DFT results

Within DFT-r2SCAN, tetragonal BaCaH₄Ge₂O₈ (I4̄) is found to have an atomic volume of 11.5 Å³ per atom.
Within DFT-r2SCAN, monoclinic In₂GaAs₂Sb (Cm) is found to have an atomic volume of 28.6 Å³ per atom.
Within WC, rhombohedral CoPd₂Ni (R3m) is found to have an electronic density of states near the Fermi level (within about 0.4 eV) of 1.303 states/eV per atom, a spin polarisation in the vicinity of the Fermi level of -63.33 % and a max. atomic spin moment ms of 1.951 μB.
Within PBE+D3(BJ), a sheet of GaNbS2Se2 (Pm) (2 layers) (remark: doubtful) is found to have an E_vac − EF of 5.44 eV.
The V_Li× defect in cubic MnPd₂Li (Fm3̄m) (simulation box of 32 atoms) was studied in optB88-vdW, where its electronic density of states near the Fermi level (within about 0.4 eV) equals 0.327 states/eV per atom, its spin polarisation in the vicinity of the Fermi level equals -13.04 % and its max. atomic spin moment ms equals 3.783 μB.
Within DFT-PBEsol, the trigonal Ga₂AsSb(112̄0) surface (P3m1) (d_slab = 4.2 Å) is found to have an IP of 5.30 eV.
Within DFT-PBE, the hexagonal AgAl(112̄0) surface (P6̄m2) (d_slab = 5.9 Å) is found to have an electronic density of states near the Fermi level (within about 0.2 eV) of 0.347 states/eV per atom.
Within DFT (LDA), the (100) surface of CoNi2Si6 (Immm) (7.6 Å film) is found to have an E_vac − EF of 5.09 eV.
The As_P defect in orthorhombic AlP (Imm2) (-1% (110) epitaxial strain, dopant fraction 1/16) was studied in DFT-PBE (remark: doubtful: it includes the strain energy of another functional's geometry), where its substitutional energy equals 0.40 eV.
Within DFT-PBEsol, trigonal Ga₂InSb₃ (P3m1) is found to have an a-axis length of 4.418 Å, a unit cell dimension c of 10.82 Å, a density of 5.625 g/cm^3, a mean nearest-neighbour distance of 2.671 Å and a shortest interatomic distance of 2.643 Å.
Within PET-OMat-S (machine-learned potential), ZnSnAsP (Cc) is found to have a polycrystalline shear modulus in the Voigt-Reuss-Hill approximation of 33.35 GPa, an E_VRH of 83.87 GPa, a ν (Hill average) of 0.258, a longitudinal sound velocity vl (polycrystalline) of 4.578 km s⁻¹, a shear sound speed (polycrystalline) of 2.616 km s⁻¹ and a Debye characteristic temperature from elastic data of 297.2 K.
the orthorhombic HfO₂(001) surface (Pbca) (d_slab = 10.1 Å) was studied in DFT-PBEsol, where its E_surf equals 1.84 J/m2.
the monoclinic ZnWO₄(001) surface (P2/c) (d_slab = 5.0 Å) was studied in DFT-PBEsol (remark: doubtful: it includes the strain energy of another functional's geometry), where its E_surf equals 0.81 J/m2.
the cubic Cr(001) surface (Im3̄m) (d_slab = 12.7 Å) was studied in vdW-DF2 (remark: doubtful: it includes the strain energy of another functional's geometry), where its E_surf equals 2.37 J/m2. Measurements on Cr (Im-3m) find a mean surface energy of 2.3 J/m² (solid-vapor, at the melting point).
orthorhombic Au₃Cu₃Sn₂ (Amm2) was studied in DFT-PBEsol, where its electronic density of states near the Fermi level (within about 0.4 eV) equals 0.275 states/eV per atom.
Within DFT-PBE, the orthorhombic CuSn₄(110) surface (Ccce) (d_slab = 5.6 Å) is found to have an electronic density of states near the Fermi level (within about 0.2 eV) of 0.416 states/eV per atom.
the trigonal Hf₂ZrC₃(101̄0) surface (P3̄m1) (d_slab = 8.5 Å) was studied in DFT-r2SCAN, where its E_vac − EF equals 3.90 eV.
Within DFT-PBE, the Al_Cu× defect in tetragonal RhCuAl₄ (I422) (24-atom cell, μi = μi(pure element)) is found to have a formation enthalpy of 0.48 eV.
the tetragonal CoRhAl₂(110) surface (P4/mmm) (d_slab = 4.2 Å) was studied in DFT-PBE, where its electronic density of states near the Fermi level (within about 0.2 eV) equals 0.968 states/eV per atom, its spin polarisation in the vicinity of the Fermi level equals -42.36 % and its max. atomic spin moment ms equals 0.927 μB.
Within DFT-r2SCAN, the rock-salt NaBr(110) surface (d_slab = 12.6 Å) (remark: doubtful: it includes the strain energy of another functional's geometry) is found to have an E_surf of 0.32 J/m2. As measured, NaBr (Fm-3m) has a surface energy of 0.178 J/m² ((001) face, extrapolated to 0 K, cleavage or contact angle).
Within PW91, the V_C× defect in rock-salt TaC (Fm3̄m) (supercell of 32 atoms, under tantalum-rich conditions) (remark: doubtful: it includes the strain energy of another functional's geometry) is found to have a formation enthalpy of -0.66 eV.
Tl4In4I3ClBr4 (I4mm) was studied in DFT (LDA) (remark: doubtful: the cell and its end members may not have kept one structure), where its energy of mixing ΔE_mix (reference states: TlInClBr and TlInIBr, both in space group P4mm) equals 8.247 meV atom⁻¹.
Within DFT-PBEsol, dhcp Al is found to have an electronic density of states near the Fermi level (within about 0.2 eV) of 0.411 states/eV per atom and a Fermi velocity averaged over the Fermi surface of 13.02 10⁵ m/s.
Within DFT-r2SCAN, the (100) surface of MnFe5 (P2/m) (7.2 Å film) is found to have a net magnetization of 2.50 Bohr magnetons per atom.